Sr₃As₁₄ (P2₁/c) | HSE06 | calculated least direct gap 1.74 eV
Hg3GeS2F6 (P-3m1) | HSE06 | calculated least direct gap 4.61 eV